Computed values

With HSE06 ΔSCF on r²SCAN geometries, we obtain for a Ti–N defect pair (TiHf–NO) in ordered Hf0.5Zr0.5O2 [Pc] (polar orthorhombic phase, Hf and Zr in alternate (001) planes, charge +1, on the O site with 2 Hf at 2.04 to 2.14 Å and 1 Zr at 2.17 Å, atom: Ti with 6 O at 1.92 to 2.18 Å and 1 N at 2.09 Å, part of the defect) (remark: such values missed their lab check, which had only other elements) a Ti 2p XPS chemical shift vs. Ti on the Hf site (q = 0) of -0.42 eV.
With r²SCAN ΔSCF, we obtain for a Ti–La defect pair (TiZr–LaZr) in monoclinic ZrO2 (charge -1, atom: Ti with 6 O at 1.81 to 2.16 Å, part of the defect) (remark: such values missed their lab check, which had only other elements) a Ti 2p XPS chemical shift vs. Ti on the Zr site (q = 0) of -0.30 eV, a Ti 2p BE shift due to initial-state effects, relative to the Ti-on-Zr defect at q = 0 of -0.49 eV and a final-state component of the Ti 2p CLS (vs. Ti_Zr with q = 0) of 0.19 eV.